- RuZr₅N₅ (C2/m, monoclinic), [100] axis strained uniaxially by +1.5%: DFT-PBEsol (remark: doubtful) energy relative to the unstrained cell 1.724 meV/atom
- VFe2Pd6 (Fmmm), -2% uniaxial strain along [001]: PET-OMat-S (machine-learned potential) energy relative to the unstrained cell 1.969 meV/atom, uniaxial stress, positive in tension -2.157 GPa
- Ti₅Ru₆ (Immm, orthorhombic), under biaxial strain of -2% in the (100) plane: PET-OMAD-S (machine-learned potential) energy relative to the unstrained cell 12.92 meV/atom, mean in-plane stress, positive in tension -7.346 GPa
- Sn4GeS4Se6 (P3m1), +3.6% uniaxial strain along [0001]: MACE-MPA-0+D3(BJ) (machine-learned potential) energy relative to the unstrained cell 2.973 meV/atom, uniaxial stress, positive in tension 1.111 GPa
- MnB₂ (P6/mmm, hexagonal), [0001] axis strained uniaxially by +2.4%: MACE-MPA-0 (machine-learned potential) energy relative to the unstrained cell 2.571 meV/atom, uniaxial stress, positive in tension 4.741 GPa
- Ag6GeSO8 (I41/amd), +4.5% shear strain between [100] and [001]: SCAN+rVV10 energy relative to the unstrained cell 2.509 meV/atom, shear stress 1.377 GPa
- ZrPt₂S₆ (C2/m, monoclinic), [010] axis strained uniaxially by -1%: PET-OMAD-S+D3(BJ) (machine-learned potential) (remark: doubtful: it relaxed to a cell whose proportions differ from the given one's by over 8%) energy relative to the unstrained cell 0.806 meV/atom, uniaxial stress, positive in tension -1.422 GPa
- ordered Ba₃Mo₀.₅W₀.₅O₆ (R-3, rhombohedral), (10-10) plane strained biaxially by +2%, remaining dimensions unchanged: PET-MAD-S 1.6 (machine-learned potential) energy relative to the unstrained cell 8.901 meV/atom, mean in-plane stress, positive in tension 3.708 GPa